Computed values

orthorhombic CaH2(011) covered by tetragonal Sr2ZnN2(001)
functional: r²SCAN+rVV10 with HSE06 band edges
VBO (Sr2ZnN2 − CaH2): 1.32 eV
CBO (Sr2ZnN2 − CaH2): -1.19 eV

tetragonal BaO2(001) covered by trigonal ZrS2(0001)
functional: r²SCAN+rVV10 with HSE06 band edges
VBO (ZrS2 − BaO2): -0.540 eV
CBO (ZrS2 − BaO2): -2.73 eV